{"formula": "N dopant at the O site of amorphous Ga-Zn-O with cation ratio Ga:Zn = 2:1", "case": "on a threefold-coordinated O site with Ga neighbors at 1.84, 1.86 and 1.89 Å in the pristine host", "xc": "HISS", "remark": "a learned potential made the glass; not checked against measurements, and a related check on crystals missed; one site in one model", "reaction energy of filling the O vacancy (negative if favourable) (from ½N2, charge 0 when empty and -1 when filled, Fermi level at the conduction band minimum) [eV]": -1.73, "reaction energy of filling the O vacancy (negative if favourable) (from ½N2, charge +2 when empty and -1 when filled, Fermi level at the conduction band minimum) [eV]": -3.58}
{"formula": "the gas-phase reaction TiCl → Ti + Cl", "xc": "a collision-limit estimate on CCSD(T)//PBE0-D3(BJ)", "remark": "not checked against measurements; a ground state's spin is unsure", "log10 of an upper bound on the high-pressure rate constant in s⁻¹ (200 °C)": -30.1, "log10 of an upper bound on the high-pressure rate constant in s⁻¹ (300 °C)": -22.3, "log10 of an upper bound on the high-pressure rate constant in s⁻¹ (400 °C)": -16.8}
{"formula": "Ca-substituted perovskite SrTiO3 (4 Ca on Sr sites per 8 formula units)", "case": "fully strained (110) epitaxial film on SrRuO3, one quasi-random configuration, SG P1", "xc": "GGA-PBEsol", "remark": "not checked against measurements; functionals give different space groups; for one orientation of the dopants", "mean in-plane stress (positive if tensile) [GPa]": 3.6, "imposed biaxial strain (positive if tensile) [%]": 0.96}
{"formula": "the reaction CH3CHOH* → CH2CHOH* + H* on Co(0001)", "xc": "rev-vdW-DF2", "C-H distance in the transition state (breaking bond) [Å]": 1.46, "magnitude of the transition state's imaginary frequency (rigid slab) [cm-1]": 839, "net Bader charge on the adsorbate in the transition state [e]": -0.31, "zero-point correction to the forward barrier [eV]": -0.15}